Calculated properties

optB88-vdW run on MoTi2HfN4 (11-20) in P-3m1, trigonal, slab thickness = 5.9 Å (remark: doubtful: the cells may differ in a second way, such as a distortion that only some of them made, so their differences needn't come from the stated change) finished: WF = 3.56 eV